| crystal | symmetry | case | method | result |
|---|---|---|---|---|
| orthorhombic Ir1 Si1 Y1 | Pnma | silicon 2p3/2 core state | HSE | binding energy relative to the Fermi level 99.03 eV |
| orthorhombic Al1 Au2 La6 | Immm | gold 4f core state, reference: gold, in space group 225 | r²SCAN | binding energy relative to the Fermi level 84.82 eV; shift in binding energy 0.82 eV; initial-state shift 0.98 eV; screening contribution to the core-level shift -0.16 eV |